With hybrid DFT (HSE06), we obtain for the (110) facet of orthorhombic Na2UO2(BO3) (Cmcm) (O-terminated, with O beneath, from the bulk band edges) an electron affinity (EA) of 2.0 eV. Calculations on the (010) facet of orthorhombic calcium metaplumbate (CaO-terminated, with O beneath, from the bulk band edges) with hybrid DFT (HSE06) yield an electron affinity (EA) of 4.2 eV. Calculations on the (1-11) facet of triclinic Zr3(AsO4)4(O2)2 (P-1) (terminated by O (out of 3 O), with 2 O (out of 3 O) and O beneath, from the bulk band edges) with DFT (r2SCAN) yield an electron affinity (EA) of 5.8 eV. With hybrid DFT (HSE06), we obtain for the (100) surface of Sr2SnSbAs (P21/m) (ending in SnSb over Sr, from the bulk band edges) an electron affinity (EA) of 3.3 eV. Calculations on the (10-2) facet of triclinic AgNi(SO4)2 (P-1) (O-terminated, with O beneath, from the bulk band edges) with DFT (r2SCAN) yield an electron affinity (EA) of 7.5 eV. With hybrid DFT (HSE06), we obtain for the (001) facet of orthorhombic BaP4Te2 (Pnma) (P-terminated, with P and BaTe beneath, from the bulk band edges) an electron affinity (EA) of 3.5 eV. With hybrid DFT (HSE06), we obtain for the (0001) facet of hexagonal Cs6K3AlSb4 (P6_3/mmc) (terminated by half a layer of Cs, with K3AlSb3 beneath, from the bulk band edges) an electron affinity (EA) of 0.9 eV. Calculations on the (0001) facet of rhombohedral Ca2Zr7O16 (R-3) (terminated by 3 O, with 3 Zr beneath, from the bulk band edges) with hybrid DFT (HSE06) yield an electron affinity (EA) of 1.7 eV. With DFT (r2SCAN), we obtain for the (001) facet of tetragonal Sr4ZrTi3O12 (P4/mmm) (SrO-terminated, with TiO2, SrO, TiO2, SrO and ZrO2 beneath, from the bulk band edges) an electron affinity (EA) of 1.6 eV. Calculations on the (110) facet of cubic Li6O(PO4)Br (F-43m) (terminated by 2 Li, with O beneath, from the bulk band edges) with DFT (r2SCAN) yield an electron affinity (EA) of 0.0 eV. Calculations on the (001) surface of Ca3WO6 (P21/c) (ending in O over Ca, from the bulk band edges) with hybrid DFT (HSE06) yield an electron affinity (EA) of 1.4 eV. With DFT (r2SCAN), we obtain for the (010) facet of triclinic Ag3FeF8 (P1) (F-terminated, with F and Fe beneath, from the bulk band edges) an electron affinity (EA) of 7.1 eV.